HSE06 ΔSCF on r2SCAN+rVV10 geometries gives an N atom (in a molecule with no bond to the surface; bonded to N and C) of intact adsorbed benzotriazole on (101)-oriented α-cristobalite SiO₂ with surface concentrations of 2.4 × 10¹⁴ OSi(CH3)3/cm² and 2.4 × 10¹⁴ OH/cm² (surface coverage 0.61 nm⁻²) (remark: not checked against measurements; one of several forms of this termination) a core-level N 1s binding-energy shift (relative to N bonded to N and C in gaseous benzotriazole) of -0.67 eV.
HSE06 predicts that Mg_C-N_C in C (carbon) (Fd-3m) (lowest-energy configuration for each charge state) has a defect level E(+1/0) − Ev, hydrostatic strain with ΔV/V₀ = -1.5% of 1.316 eV, a defect level E(+1/0) − Ev, hydrostatic strain with ΔV/V₀ = +1.5% of 1.312 eV, a defect level (+1/0) above Ev with -2% biaxial strain in the (001) plane, in the energetically preferred orientation of 1.121 eV, a defect level (+1/0) above Ev with +2% biaxial strain in the (001) plane, in the energetically preferred orientation of 1.003 eV, an ε(+1/0) − E_VBM for the lowest-energy orientation under [110] uniaxial stress at -1% strain of 1.247 eV and an ε(+1/0) − E_VBM for the lowest-energy orientation under [110] uniaxial stress at +1% strain of 1.255 eV.
PBEsol on r2SCAN geometries gives Re_Ti in TiTaN₂ (I4₁/amd) (alloy with ordered site occupancies) (remark: not checked against measurements) a solution energy of Re relative to bulk Re and bulk Ti of 5.18 eV.
r2SCAN gives AlSb (F-43m) with Zn replacing 1.56% of the Al atoms (2.7×10²⁰ cm⁻³) (periodically repeated neutral impurity, at the pure host's r2SCAN+rVV10 lattice constants, SOC not included) (remark: not checked against measurements) an EV − EF of 0.109 eV and a Fermi level position below the conduction band minimum of 1.546 eV.
ωB97X-D3(BJ) gives an intermediate of the gas-phase ligand exchange Ir(acac)(cod) + AlCl3 → Ir(cod)Cl + Al(acac)Cl2 (singlet, with both the old and the new bonds; acac: acetylacetonate, cod: 1,5-cyclooctadiene) an Ir–O distance (bond broken in the reaction) of 2.17 angstrom, a Mayer bond order for the iridium–oxygen bond that undergoes cleavage in the reaction of 0.17, an Al–Cl distance (bond broken in the reaction) of 2.43 angstrom, a Mayer bond order for the aluminum–chlorine bond that undergoes cleavage in the reaction of 0.54, a d(Ir–Cl) for the bond formed by the reaction of 2.36 angstrom and an Ir–Cl Mayer BO (bond made in the reaction) of 0.55.
vdW-DF2 gives adsorbed TaCl₅ on bare Al(111) (not dissociated, surface concentration 0.91E14 cm-2) (remark: the same calculation in r2SCAN+rVV10 missed its lab check; the slab relaxes otherwise than in r2SCAN+rVV10) a ΔE_ads (negative means binding) of -1.06 eV.
rev-vdW-DF2//r2SCAN+rVV10 predicts that the reaction Zr(NMe2)4 → Zr(NMe2)3* + NMe2* (dissociative adsorption) on monoclinic ZrO₂(-111), bare (1.33 nm² surface cell) (remark: r2SCAN+rVV10 missed its lab check on barriers; a higher saddle may lie on the way; a lower path may exist; other bonds change too; the saddle covers only a later part of the step) has an E_act (adsorbed reactants → TS) of 0.99 eV and a barrier height measured from the separated reactants of -2.19 eV.
ωB97X-V predicts that the exit-channel complex of the gas-phase WH₂Cl₃ + AlH₃ → WH₃Cl₂ + AlH₂Cl ligand exchange (spin-1/2 state) has a Hirshfeld fragment charge (first reactant) of -0.12 e and a net unpaired spin population on the atoms from the first reactant of 0.97.
PBEsol on rescaled r2SCAN geometries predicts that an excess boron atom in a-TiSi (mean across simulation boxes, uncorrected for zero-point motion) (remark: not checked against measurements; the chain of hops may not join up in DFT; for H in metallic glasses such barriers are mostly above the measured ones; a learned potential made the glass) has an activation energy for B permeation per atom, with respect to α-rhombohedral B of 1.38 eV and a diffusion energy barrier of 2.17 eV.
r2SCAN on HSE06 geometries predicts that Cl_C-Sc_Si in 4H-silicon carbide (4H polytype, charge -1, spin 1/2, on the hexagonal site of C and the quasi-cubic site of Si, about C1 symmetry, nucleus: C with 4 Si at 1.88 to 1.89 Å, 4.38 Å from the atom with the most spin) (remark: in a test radical the isotropic part was over 25% off the all-electron value) has an A_iso(¹³C) of 23.8 MHz and a dipolar part of the ¹³C hyperfine interaction, (A∥ − A_iso)/2 of 1.40 MHz.
optB88-vdW//rev-vdW-DF2 gives the reaction Co(EtCp)2(g) + 14 O2(g) → Co(s) + 14 CO2(g) + 9 H2(g) (remark: this method missed its lab check, putting depositions too far uphill) an E_elec(products) − E_elec(reactants) of -55.06 eV, a reaction Gibbs energy at 200 °C with all gaseous species at partial pressures of 1 bar of -60.47 eV, a reaction Gibbs energy at 300 °C with all gaseous species at partial pressures of 1 bar of -61.34 eV and a reaction Gibbs energy at 400 °C with all gaseous species at partial pressures of 1 bar of -62.24 eV.
ωB97X-D3(BJ) gives the reactant complex of the gas-phase abstraction Si(OCH3)4 + O → Si(OCH2)(OCH3)3 + OH (triplet) a C–H distance (bond broken in the reaction) of 1.10 angstrom, a Mayer bond order for the carbon–hydrogen bond that undergoes cleavage in the reaction of 0.96, a d(O–H) for the bond formed by the reaction of 2.86 angstrom and an O–H Mayer BO (bond made in the reaction) of 0.00.
rev-vdW-DF2 gives CH₃CH₂CCHCHCHCH on the mixed cobalt/silicon-terminated CoSi₂ (110) surface a nearest surface Si distance from adsorbate C of 1.86 angstrom, a nearest surface Co distance from adsorbate C of 2.07 angstrom and a r_max(C–C), adsorbate-internal bonds of 1.53 angstrom.
r2SCAN predicts that Be on Ti's site in tetragonal BaTiO3 (P4mm) (remark: the perfect host is probably unstable at 0 K; this charge state isn't settled) has a Be local moment for q = +1 (PAW sphere) of -0.01 Bohr magnetons.
r2SCAN gives an O atom (bonded to 2 In and 1 Zn; 2.80 Å from the defect) at interstitial H (charge -1; as H on metal; nearest metals Ga at 1.7 Å, Zn at 1.8 Å, Ga at 2.7 Å, Ga at 3.1 Å and In at 3.2 Å) in amorphous phase of In-Ga-Zn-O with 2:3:1 cation stoichiometry (remark: such values missed their lab check; a learned potential made the glass; usually not the lowest form at this charge) a ¹⁷O quadrupolar coupling constant C_Q of 6.56 MHz and an electric field gradient asymmetry parameter of 0.72.
rev-vdW-DF2 predicts that SiH₂Cl₂* dissociation to SiH₂Cl* + Cl* on the (110) face of Si-terminated Mo₃Si carrying 3.7 N(CH₃)₂ per nm² (1.35 nm² surface supercell) (remark: not checked against measurements; the layer rearranges into a higher form than its reference, and a lower one may exist; the search may have missed a lower arrangement of the layer) has a ΔEr (each adsorbed species calculated separately) of 0.00 eV.
rev-vdW-DF2 gives the reaction Al(CH3)* → Al* + CH3* on Al-terminated Al3Ta(110) precovered with 9.3 C per nm² (1.4 nm² cell) (remark: this method missed its lab check on clean surfaces' barriers; the surface itself rearranges; the layer rearranges into a lower form than its reference; the layer has a lower arrangement that the search missed; counts from the reactant's rearranged layer; the top may be too high, as its layer is in a higher form than the reactant's; the search may have missed a lower arrangement of the layer; may include a further rebuilding of the surface) a forward activation barrier from the adsorbed reactant of 0.01 eV.
HSE06 + one-dimensional multiphonon theory gives B on Si's site next to interstitial C in diamond cubic Si (Fd-3m) (net spin 0 μB at charge +1 and 1 μB at charge 0) (remark: one vibration describes it poorly; from an extrapolated curve; other routes probably dominate; such values missed their lab check badly, and real capture can be far faster) a direct multiphonon-emission cross section for conduction-band electron capture at 300 K, q = +1 of 6.1e-21 cm², a direct multiphonon-emission cross section for conduction-band electron capture at 450 K, q = +1 of 1.6e-18 cm², a nonradiative electron capture coefficient at 300 K, direct multiphonon emission, for a center initially in charge state +1 of 1.3e-13 cm³/s and an activation energy of the electron capture cross-section near 300 K, charge state +1 of 0.44 eV.
ωB97X-D3(BJ) predicts that the gas-phase protolysis Ti(CH3)Cl3 + CH3OH → Ti(CH3O)(CH3)Cl2 + HCl has an entropy change from separated reactants to the transition state on the singlet potential energy surface at 298 K and 1 bar of -153.4 J/(mol K) and a ZPE correction to the singlet barrier height measured from the isolated reactants of -9.4 kJ mol⁻¹.
PBEsol gives the band of the umbrella of CH3 bonded to C (mixed with the antisymmetric deformation of CH3 bonded to C; the lower in wavenumber of 2 such; 2 modes per cell) at the reacting site after the step ZnEt2 → ZnEt* + Et* on clean Mo(110) surface (1.1 nm² supercell) (remark: such values missed their lab check in r2SCAN+rVV10; the product may have lower forms) an intensity-weighted mean harmonic frequency of 1339 cm-1.
r2SCAN+rVV10 predicts that tetragonal (P42/nmc) ZrO2 with C on 3.12% of the anion sites and compensating vacancies on 3.12% of the O sites (stress-free, Zr32C2O60 cell) (remark: this method missed its lab check) has a mean static dielectric constant at fixed strain of 40.9, a smallest eigenvalue of the static εr tensor at zero strain change of 21.1, an intermediate principal static dielectric constant (strain-clamped) of 48.3 and a largest principal static dielectric constant at fixed strain of 53.4.
PBEsol ΔSCF on r2SCAN geometries predicts that Al_Ga-Hf_Ga in β-gallium(III) oxide (charge +1, on the Ga site with 6 O at 1.94 to 2.07 Å, atom: Al with 6 O at 1.86 to 2.04 Å, part of the defect) (remark: such values missed their lab check, which had only other elements) has an Al 2p core-level binding energy shift relative to substitutional Al on the Ga site in charge state 0 of 0.46 eV.
ωB97M-V/SMD//B3LYP-D4 predicts that the aqueous cleavage of the Si-Si bond of SiH(SiH3)2-SiH3 (a cluster model of silicon) by F⁻ (no further explicit waters, etchant at 1 mol/L, associative path) (remark: this method missed its lab check; no saddle was found, so a constrained structure stands in for it; with so few waters the separated reactants lie too high, so the etchant seems too reactive) has an electronic energy at the second saddle point (breaking Si···Si bond) with the separated reactants taken as zero of 19.3 kJ mol⁻¹.
harmonic transition-state theory on rev-vdW-DF2 gives the splitting of H₂* into 2 H* on NiAl(110) terminated by both Al and Ni, with CH₃ precoverage of 8.5 per nm² (0.94 nm² surface supercell) (remark: this method missed its lab check on clean surfaces' barriers; DFT didn't follow the whole path) a log10 of the forward rate constant in s⁻¹ at 200 °C of 0.5, a log10 of the forward rate constant in s⁻¹ at 300 °C of 2.2, a log10 of the forward rate constant in s⁻¹ at 400 °C of 3.4, a log10 kb (s⁻¹ per site, unit coverages) at 300 °C of 2.6 and a log10 of the reactive sticking probability at 300 °C, assuming no blocking by the layer of -9.5.
LAK on r2SCAN geometries gives Sc-substituted GaAs (F-43m, Ga-site dopant fraction 6.25%, dopant concentration 1.4×10²¹ cm⁻³) (periodically repeated neutral dopants, lattice constants fixed at the undoped r2SCAN values, no SOC) (remark: not checked against measurements) a calculated band gap Eg of the undoped host of 1.404 eV and a calculated HOMO–LUMO gap of the doped supercell over the sampled k-points of 1.673 eV.
LDA on r2SCAN+rVV10 geometries predicts that a freestanding (100)-oriented film of rocksalt MgO (Fm-3m, 7 cation layers thick) (3x3 cell, bare film, Sr-doped at 1 Mg sites, cell area 79 Å², dopants at the surface cation sites) (remark: the same calculation in r2SCAN+rVV10 missed its lab check) has an E_seg (vs. film center, < 0 favorable) of -2.428 eV per Sr.
G0W0@ωB97X-D3(BJ)//ωB97X-D3(BJ) predicts that gaseous Rh(OMe)2 (name: dimethoxorhodium) (remark: not checked against measurements) has a binding energy of occupied level 1 counted down from the HOMO, degenerate levels counted once of 8.6 eV, a binding energy of occupied level 2 counted down from the HOMO, degenerate levels counted once of 8.8 eV, a binding energy of occupied level 3 counted down from the HOMO, degenerate levels counted once of 9.1 eV, a binding energy of occupied level 4 counted down from the HOMO, degenerate levels counted once of 9.4 eV, a binding energy of occupied level 5 counted down from the HOMO, degenerate levels counted once of 9.8 eV and a binding energy of occupied level 6 counted down from the HOMO, degenerate levels counted once of 10.0 eV.
ωB97M-V//ωB97X-D3(BJ) gives the gas-phase abstraction pathway from CoCl₂ + SiCl₃ to CoCl + SiCl₄ (remark: this method missed its lab check on activation energies; the saddle lies below the separated products) an enthalpic barrier at 298 K from infinitely separated reactants along the triplet reaction path of -111.0 kJ mol⁻¹.
r2SCAN+rVV10 predicts that Ca-Ti co-doped wurtzite Al₀.₆₇Sc₀.₃₃N with 8.33% Ca and 8.33% Ti on the cation sites (σ = 0, single SQS configuration, Al₂₄Sc₁₆Ti₄Ca₄N₄₈) (remark: this method missed its lab check; functionals disagree widely) has a squared thickness-mode coupling factor k_t² of 28.2 %.
PBE0-D3(BJ) on r2SCAN+rVV10 geometries predicts that the reaction Si-H + H2 → Si-H + H2 of one molecule with one Si-H bond in silicon-rich hydrogenated amorphous silicon nitride (SiN:H) with 13% H (modelled as Si52N56H16) (at one 1.49 Å bond picked for a low transition state, with the attacked Si bonded to 1 H, 2 N and 1 Si, and the leaving H to 1 Si) (remark: barely checked against measurements; the glass is a bond-switching model; other bonds change too; probably about 0.2 eV too low, to judge by coupled cluster on molecules) has an ETS (vs. free gas + empty glass) of 1.77 eV and an activation energy Ea from the lowest-energy pre-reaction state at the bond of 1.92 eV.
DD-r2SCAN gives Fe_Ga-Va_N in GaN (gallium nitride) (total spin moment of 5 μB in the +1 charge state and 4 μB in the 0 charge state) (remark: such values missed their lab check) an energy released on relaxing charge state +1 from the equilibrium geometry of charge state 0 to its own of 0.55 eV, a Huang-Rhys parameter for charge state +1, from the relaxed geometry of charge state 0 of 13, an effective mode energy in charge state +1, one-dimensional +1/0 configuration coordinate of 35 meV, an energy released on relaxing charge state 0 from the equilibrium geometry of charge state +1 to its own of 0.54 eV, a Huang-Rhys parameter for charge state 0, from the relaxed geometry of charge state +1 of 14 and an effective mode energy in charge state 0, one-dimensional +1/0 configuration coordinate of 33 meV.
harmonic transition-state theory on r2SCAN+rVV10//rev-vdW-DF2 gives the reaction Ti(N(CH3)2)2Cl2* → Ti(N(CH3)2)Cl2* + N(CH3)2* on Si-terminated C54-TiSi2(111) precovered with 7.3 CH3 per nm² (1.36 nm² surface supercell) (remark: the same calculation in rev-vdW-DF2 missed its lab check on clean surfaces' barriers; the surface itself rearranges; the layer rearranges into a lower form than its reference; an adsorbed state may be short-lived; the layer has a lower arrangement that the search missed; counts from the reactant's rearranged layer; the top may be too high, as its layer is in a higher form than the reactant's; may include a further rebuilding of the surface; a lower path, on which other bonds change too, may exist; may be too fast, as any rise to the separated fragments isn't counted) a log10 of the forward rate constant in s⁻¹ at 200 °C of -26.4, a log10 of the forward rate constant in s⁻¹ at 300 °C of -20.2 and a log10 of the forward rate constant in s⁻¹ at 400 °C of -15.8.